Calculated properties

| Formula | Symmetry | Method | RPA-calculated energy of formation per atom of oxygen [eV] |
|---|---|---|---|
| Ba₃MgTaNbO₉ | No. 156 | derived from the RPA on formation and cohesion (on r2SCAN's orbitals) | -5.43 |
| α-LaB₃O₆ | - | derived from the RPA on formation and cohesion (on r2SCAN's orbitals) | -4.99 |
| Sr₇Zr(BO₃)₆ | No. 148 | derived from the RPA on formation and cohesion (on r2SCAN's orbitals) | -5.61 |